formula, case, theory, remark, shortest Br-Ir bond length between adsorbate and surface [angstrom], shortest H-O bond length between adsorbate and surface [angstrom], "shortest hydrogen bond donated by surface O-H groups, H···Br distance [angstrom]"
HBr adsorbed on bare IrO2(110), "coverage 0.83 per nm², reacted: split into Br (on Ir) and H (on O), 1 Br-H bond opened", r2SCAN+rVV10, the thin slab distorts, 2.44, 0.98, 2.39